Ca5Hg5LiSn in Imm2 (in the unit cell of LiCa5Zn5Sn) was studied in HISS, where its density of states within about 0.4 eV of the Fermi level equals 0.363 states/eV per atom.
C3MoTaTi2 in P-1 (P-1 ordered phase, 60% dissimilar pairs) was studied in LDA, where its density of states within about 0.4 eV of the Fermi level equals 0.426 states/eV per atom.
Within rev-vdW-DF2, Cu2SnTe3 in P2_1/m (in the unit cell of Cu2TiTe3) is found to have a density of states within about 0.4 eV of the Fermi level of 0.498 states/eV per atom.
Ni12Si7Zr2 in P-3 (-2.4% biaxial strain parallel to (11-20)) was studied in r2SCAN, where its density of states within about 0.4 eV of the Fermi level equals 0.478 states/eV per atom, its energy relative to the unstrained cell equals 13.54 meV/atom and its mean in-plane stress, positive in tension equals -7.522 GPa.
Within PBEsol, Cu2SbSn in Pmc2_1 (in the unit cell of Au2SnSb) (remark: doubtful) is found to have a density of states within about 0.4 eV of the Fermi level of 0.469 states/eV per atom.
Y4Ir7Pb6 in Im-3m (+1% uniaxial strain along [001]) was studied in OFR2, where its density of states within about 0.4 eV of the Fermi level equals 0.412 states/eV per atom.
Within PBEsol, AlCo8Fe4Si3 in Pm-3m is found to have a density of states within about 0.4 eV of the Fermi level of 1.038 states/eV per atom, a spin polarisation near the Fermi level of -65.43 % and a largest spin moment on one atom of 2.717 μB.
Within LDA, Nb17O47 in P2/m is found to have a density of states within about 0.4 eV of the Fermi level of 0.576 states/eV per atom.